According to r2SCAN+rVV10, La3CoSn (Pm-3m) (-1.6% biaxial strain in the (111) plane) has a theoretical band gap of 0.00 eV.
At the hybrid DFT (HSE06) level, rhombohedral Pd$_{3}$Ta (R$\bar{3}$m, no. 166) shows a theoretical band gap of 0.00 eV.
At the DFT (r2SCAN) level, cubic tungsten triselenide (WSe$_{3}$) (Im$\bar{3}$, no. 204) (-3% biaxial strain in the (001) plane, other dimensions held) shows a theoretical band gap of 0.00 eV.
According to DFT (PBEsol), Nb6PtAu (Pm-3) has a theoretical band gap of 0.00 eV.
According to r2SCAN+D3(BJ)-ATM, hexagonal Fr$_{3}$OBr (P6$_{3}$/mmc, no. 194) has a theoretical band gap of 1.69 eV.
According to DFT (r2SCAN), Ag4SrSb2 (R-3m) has a theoretical band gap of 0.00 eV.
At the DSH level, rhombohedral perovskite potassium niobium oxide (+1.5% uniaxial strain along [1-100]) shows a theoretical band gap of 4.38 eV.
According to OFR2, HfSiC2 (P3m1) (-1% uniaxial strain along [0001]) has a theoretical band gap of 1.37 eV.
According to HSE06+D3(BJ), rhombohedral aluminium monotelluride (AlTe) (R$\bar{3}$m, no. 166) (started as C2/m) has a theoretical band gap of 1.61 eV.
At the SCAN0 level, tetragonal AlSr$_{2}$SbO$_{6}$ (I4/m, no. 87) shows a theoretical band gap of 5.60 eV.
At the DFT (PBEsol) level, orthorhombic Si$_{2}$CN$_{4}$ (Aea2, no. 41) (-1% biaxial strain in the (001) plane) shows a theoretical band gap of 4.31 eV.
According to LAK, trigonal Al$_{2}$InN$_{3}$ (P$\bar{3}$m1, no. 164) has a theoretical band gap of 3.57 eV.
At the HISS level, tetragonal Sn$_{2}$TiZr$_{5}$ (I4/mmm, no. 139) shows a theoretical band gap of 0.00 eV.
At the hybrid DFT (HSE06) level, trigonal Al$_{2}$CuNiCo (P3m1, no. 156) shows a theoretical band gap of 0.00 eV.
At the hybrid DFT (HSE06) level, PbSi3CGe3 (Amm2) (+2.25% biaxial strain in the (010) plane) shows a theoretical band gap of 0.00 eV.
At the DD-RSH-CAM level, orthorhombic Sn$_{2}$CN$_{4}$ (Aea2, no. 41) (+2.4% uniaxial strain along [001]) shows a theoretical band gap of 3.76 eV.
According to DFT (r2SCAN), monoclinic CuAuRb$_{2}$Se$_{2}$ (C2/m, no. 12) has a theoretical band gap of 1.68 eV.
According to HSE06+D3(BJ), rhombohedral Y$_{3}$C$_{2}$ (R$\bar{3}$m, no. 166) has a theoretical band gap of 0.00 eV.
According to sX-LDA, inverse spinel magnesium orthostannate (Imma, no. 74) has a theoretical band gap of 4.13 eV.
According to DFT (LDA), AlIn3Se4 (Pm-3m) has a theoretical band gap of 0.00 eV.
According to DFT (r2SCAN), CsCl-type ZrCo (remark: not the ground state) has a theoretical band gap of 0.00 eV.
According to hybrid DFT (HSE06), ZnPdPtSi2 (C2) has a theoretical band gap of 0.00 eV.
According to evGW@r2SCAN, orthorhombic Ba$_{5}$Se$_{4}$Te (Immm, no. 71) has a theoretical band gap of 3.29 eV.
At the hybrid DFT (HSE06) level, trigonal AlGa$_{3}$P$_{2}$Sb$_{2}$ (P3m1, no. 156) (on the lattice of Ga3AlAs2Sb2) shows a theoretical band gap of 0.00 eV.